Calculated properties

crystal; symmetry; functional; bulk modulus [GPa]
Hf-Pt-Ga compound HfPt6Ga; P4/mmm; DFT-PBEsol; 249